Computed values

crystal & case & theory & remark & result \\
\hline
SrTiO3 (amorphous) & reaction Sr-O + NH3 → Sr-NH2 + H-O of one molecule with one Sr-O bond, at one 2.79 Å bond picked as typical, with the attacked Sr bonded to 8 O, and the leaving O to 3 Ti and 2 Sr at angles of 75°, 83°, 88° and 161° to the bond & PBE0-D3(BJ) on r2SCAN+rVV10 geometries & a learned potential made the glass & theoretical gap of the cell at Γ (before the molecule comes) 5.65 eV; theoretical gap of the cell at Γ (with the molecule beside it, before it reacts) 5.56 eV \\
InGaZnO4 (amorphous) & reaction Ga-O + H2O → Ga-OH + H-O of one molecule with one Ga-O bond, at one 1.91 Å bond picked for a low transition state, with the attacked Ga bonded to 5 O, and the leaving O to 2 Ga and 1 In at angles of 104° and 105° to the bond & r2SCAN+rVV10 & a learned potential made the glass; a higher saddle may lie on the way & theoretical gap of the cell at Γ (at the transition state) 1.42 eV \\
TiSi2O6 (amorphous) & reaction Si-O + H2O → Si-OH + H-O of one molecule with one Si-O bond, at one 1.61 Å bond picked as typical, with the attacked Si bonded to 4 O, and the leaving O to 2 Si at an angle of 155° to the bond & r2SCAN+rVV10 & a learned potential made the glass & theoretical gap of the cell at Γ (before the molecule comes) 3.72 eV; theoretical gap of the cell at Γ (with the molecule beside it, before it reacts) 3.70 eV; theoretical gap of the cell at Γ (at the transition state) 3.67 eV; theoretical gap of the cell at Γ (in the product) 3.74 eV \\
a-SiOCN containing 11 at.% H (Si40O40N18C10H14 cell) & reaction Si-C + HBr → Si-Br + H-C of one molecule with one Si-C bond, at one 2.03 Å bond picked for a low transition state, with the attacked Si bonded to 1 O, 1 N and 2 C, and the leaving C to 4 Si at angles of 99°, 115° and 116° to the bond & PBE0-D3(BJ) on r2SCAN+rVV10 geometries & the glass is a bond-switching model; the highest of 2 saddles & theoretical gap of the cell at Γ (at the transition state) 5.38 eV \\
HfAl2O5 (amorphous) & reaction Hf-O + H2 → Hf-H + H-O of one molecule with one Hf-O bond, at one 2 Å bond picked as typical, with the attacked Hf bonded to 7 O, and the leaving O to 1 Al and 2 Hf at angles of 103° and 121° to the bond & PBE0-D3(BJ) on r2SCAN+rVV10 geometries & a learned potential made the glass & theoretical gap of the cell at Γ (before the molecule comes) 6.57 eV; theoretical gap of the cell at Γ (with the molecule beside it, before it reacts) 6.61 eV \\
SnO2 (amorphous) & reaction Sn-O + CH3OH → Sn-OCH3 + H-O of one molecule with one Sn-O bond, at one 2.09 Å bond picked for a low product, with the attacked Sn bonded to 6 O, and the leaving O to 3 Sn at angles of 106° and 124° to the bond & PBE0-D3(BJ) on r2SCAN+rVV10 geometries & a learned potential made the glass & theoretical gap of the cell at Γ (before the molecule comes) 3.02 eV; theoretical gap of the cell at Γ (with the molecule beside it, before it reacts) 2.93 eV; theoretical gap of the cell at Γ (in the product) 2.96 eV \\